First-principles data

| formula | system | method | remark | result |
|---|---|---|---|---|
| a Si dangling bond (backed by two Si and one O) with added F near the interface of HfO2/SiO2 on Si(001) | 0.6 Å into the Si from interface 1, the upper (001) face of Si against SiO2 | HSE06 hybrid DFT | one site in one model; the site was built around H, so may be tight; a lower structure may be missing; not checked against measurements | energy change on passivation, with atoms exchanged with F$_2$ molecules and the Fermi level at the centre of the silicon band gap (negative if energy is released) -5.19 eV; passivation energy with HF, releasing 1/2 H$_2$ (negative if exothermic, Fermi level at Si midgap) -2.28 eV |
| O vacancy with 2 added F near the a-SiO$_2$/a-InGaZnO$_4$ interface (model 2) | 6.6 Å deep in a-InGaZnO$_4$, measured from interface 1 | HSE06 hybrid DFT | one site in one model; a nearby site is lower; a lower state of another sort isn't counted; a lower structure may be missing; not checked against measurements | defect passivation energy, F$_2$ molecule reference, mid-gap Fermi level of amorphous InGaZnO$_4$ (negative = energy released) -6.44 eV; ΔE$_{rxn}$ for passivation from 2 HF releasing H$_2$ (exothermic negative), at mid-gap E$_F$ of amorphous InGaZnO$_4$ -0.63 eV |
| missing O atom with 2 F atoms added, near the boundary of amorphous HfO$_2$ on amorphous InGa$_3$Zn$_2$O$_8$ | 6.3 Å deep in a-InGa$_3$Zn$_2$O$_8$, measured from interface 1 | HSE06 hybrid DFT | one site in one model; a nearby site is lower; a lower state of another sort isn't counted; a lower structure may be missing; not checked against measurements | defect passivation energy, F$_2$ molecule reference, mid-gap Fermi level of amorphous InGa$_3$Zn$_2$O$_8$ (negative = energy released) -5.74 eV; ΔE$_{rxn}$ for passivation from 2 HF releasing H$_2$ (exothermic negative), at mid-gap E$_F$ of amorphous InGa$_3$Zn$_2$O$_8$ 0.07 eV |
| defect complex of an oxygen vacancy and an added fluorine atom near the a-Al$_2$O$_3$/a-In$_3$GaZn$_2$O$_8$ heterointerface | 1.3 Å deep in a-Al$_2$O$_3$, measured from interface 1 | r2SCAN meta-GGA | one site in one model; a nearby site is lower; a lower state of another sort isn't counted; a lower structure may be missing; not checked against measurements | defect passivation energy, F$_2$ molecule reference, mid-gap Fermi level of amorphous In$_3$GaZn$_2$O$_8$ (negative = energy released) -4.35 eV; passivation reaction energy with HF as source and 1/2 H$_2$ as by-product, E$_F$ at mid-gap of amorphous In$_3$GaZn$_2$O$_8$ (negative if exothermic) -1.53 eV |
| SiO$_2$ on a Si(110) substrate | Si dangling bond (backed by three Si, a centre of the Pb family) with added F near the interface, 0.8 Å from interface 2 on the Si side | HISS | one site in one model; the site was built around H, so may be tight; a lower structure may be missing; not checked against measurements | energy change on passivation, with atoms exchanged with F$_2$ molecules and the Fermi level at the centre of the silicon band gap (negative if energy is released) -4.82 eV; passivation energy with HF, releasing 1/2 H$_2$ (negative if exothermic, Fermi level at Si midgap) -1.78 eV |
| missing O atom with 2 F atoms added, near the boundary of amorphous Al$_2$O$_3$ on amorphous InGaZn$_4$O$_7$ | 6.4 Å deep in a-InGaZn$_4$O$_7$, measured from interface 1 | HSE06 hybrid DFT | one site in one model; a lower structure may be missing; not checked against measurements | defect passivation energy, F$_2$ molecule reference, mid-gap Fermi level of amorphous InGaZn$_4$O$_7$ (negative = energy released) -5.73 eV; ΔE$_{rxn}$ for passivation from 2 HF releasing H$_2$ (exothermic negative), at mid-gap E$_F$ of amorphous InGaZn$_4$O$_7$ 0.08 eV |
| near-interface Sn_Ga plus F in an a-Al$_2$O$_3$/a-InGaZnO$_4$ stack | 0.6 Å deep in a-InGaZnO$_4$, measured from interface 1 | HISS | one site in one model; not checked against measurements | defect passivation energy, F$_2$ molecule reference, mid-gap Fermi level of amorphous InGaZnO$_4$ (negative = energy released) -0.53 eV; passivation reaction energy with HF as source and 1/2 H$_2$ as by-product, E$_F$ at mid-gap of amorphous InGaZnO$_4$ (negative if exothermic) 2.51 eV |
| defect complex of an oxygen vacancy and an added fluorine atom near the a-HfO$_2$/a-In$_3$GaZn$_2$O$_8$ heterointerface | 0.0 Å deep in a-HfO$_2$, measured from interface 2 | r2SCAN meta-GGA | one site in one model; includes a wider rearrangement of the stack; a lower structure may be missing; not checked against measurements | defect passivation energy, F$_2$ molecule reference, mid-gap Fermi level of amorphous In$_3$GaZn$_2$O$_8$ (negative = energy released) -3.56 eV; passivation reaction energy with HF as source and 1/2 H$_2$ as by-product, E$_F$ at mid-gap of amorphous In$_3$GaZn$_2$O$_8$ (negative if exothermic) -0.75 eV |
| missing O atom with 2 F atoms added, near the boundary of amorphous HfO$_2$ on amorphous InGaZn$_4$O$_7$ | 1.8 Å deep in a-InGaZn$_4$O$_7$, measured from interface 1 | HSE06 hybrid DFT | one site in one model; a lower structure may be missing; not checked against measurements | defect passivation energy, F$_2$ molecule reference, mid-gap Fermi level of amorphous InGaZn$_4$O$_7$ (negative = energy released) -3.76 eV; ΔE$_{rxn}$ for passivation from 2 HF releasing H$_2$ (exothermic negative), at mid-gap E$_F$ of amorphous InGaZn$_4$O$_7$ 2.04 eV |
| fluorine-decorated oxygen vacancy close to the a-Al$_2$O$_3$/bixbyite-In$_2$O$_3$(001) interface | 7.3 Å from interface 1, on the bixbyite In$_2$O$_3$ side | HISS | one site in one model; not checked against measurements | ΔE$_r$ (exothermic if negative) for passivation with F$_2$ molecules as the atom source or sink, at ε$_F$ = midgap of In$_2$O$_3$ (bixbyite) -3.88 eV; passivation reaction energy (negative if exothermic) from HF, releasing 1/2 H2 (Fermi level at mid-gap of bixbyite In2O3) -0.84 eV |
| a C dangling bond (backed by three Si) with added F near the interface of SiO2 on the polar faces of 4H-SiC | 0.9 Å into the 4H-SiC from interface 2, the C face, (000-1), of 4H-SiC against SiO2 | HSE06 hybrid DFT | one site in one model; the site was built around H, so may be tight; a lower structure may be missing; not checked against measurements | energy change on passivation with the atomic chemical potential set by F$_2$ molecules and the Fermi level at the center of the 4H-SiC bandgap (negative if energy is released) -2.80 eV; passivation reaction energy (negative if exothermic) from HF, releasing 1/2 H2 (Fermi level at mid-gap of 4H-SiC) 0.10 eV |
| Ga dangling bond (backed by two As and one O) with added F near the interface of Al2O3 on cation-terminated In0.5Ga0.5As(001) | 0.3 Å into In$_{0.5}$Ga$_{0.5}$As from its cation-terminated (001) underside, which forms interface 2 with Al$_2$O$_3$ | r2SCAN meta-GGA | one site in one model; the site was built around H, so may be tight; a lower structure may be missing; the passivant also bonds to other atoms; not checked against measurements | passivation energy ΔE$_{pass}$ w.r.t. molecular F$_2$ at E$_F$ − E$_{VBM}$ = E$_g$/2 in In$_{0.5}$Ga$_{0.5}$As (< 0 if exothermic) -3.96 eV; passivation reaction energy (negative if exothermic) from HF, releasing 1/2 H2 (Fermi level at mid-gap of In0.5Ga0.5As) -1.14 eV |